Calculated properties

[MACE-MPA-0 (machine-learned potential)] NaLiTaNbO6 (R3): bulk elastic modulus = 98 GPa
[HSE06@PBE] SiSSe (P3m1): theoretical band gap = 1.38 eV
[r2SCAN] K5Cl3Br2 (C2/m), neutral native potassium interstitial, 30-atom cell, from the pure elements (remark: doubtful: it includes the strain energy of another functional's geometry): formation enthalpy = 2.29 eV
[r2SCAN] lutetium selenide Lu2Se3 (Immm), (010) facet, 11.0 Å film: IP = 5.84 eV